First-principles data

Within r2SCAN with spin–orbit coupling, Na2CuRhCl6 (sodium copper rhodium chloride) (R3, no. 146) is found to have a valence spin splitting of 0.00 meV, a valence spin splitting coefficient α of 0.09 eV Å and a conduction spin splitting of 0.00 meV.
Na6O(PO4)Br (F-43m, no. 216) was studied in r2SCAN with spin–orbit coupling, where its valence spin splitting equals 8 meV and its conduction spin splitting equals 0.00 meV.